Ba₃AgCoFeO₈ (space group #156) was studied in r2SCAN+U, where its computed band gap equals 0.65 eV.